First-principles data

DFT-r2SCAN predicts that a substitutional carbon impurity at the nitrogen site in sinoite (Si2N2O) (net spin 1 μB at charge 0 and 0 μB at charge -1) has a total mass-weighted distortion ΔQ (0/-1) of 1.20 amu^½ Å and a largest atom displacement on changing charge state, 0/-1 of 0.12 Å.
r2SCAN-D4//ωB97X-D3(BJ) predicts that the gas-phase ion-pair formation e⁻ + TaCl4(Me-amd) → TaCl4⁺ + Me-amd⁻ + e⁻ (Me-amd: N,N'-dimethylacetamidinato) (remark: not checked against measurements) has a thermochemical threshold Eth(0 K) of 9.39 eV.
DD-r2SCAN gives a substitutional germanium impurity at the gallium site adjacent to a gallium monovacancy in GaN (net spin 3 μB at charge +1 and 2 μB at charge 0) (remark: the spin is unsure; such values missed their lab check) an emission linewidth at 0 K for hole capture by the 0 charge state of 0.40 eV.
DFT-PBEsol gives the band of the in-plane vibration of H bonded to three Rh (the lower in wavenumber of 2 such; one mode per cell) at the reacting site before the step Br* + H* → HBr (earlier: HBr dissociates at a bond to H) on clean (111) surface of rhodium (1.0 nm² cell) (remark: such values missed their lab check in r2SCAN+rVV10) a vibrational frequency in the harmonic approximation of 779 cm^-1.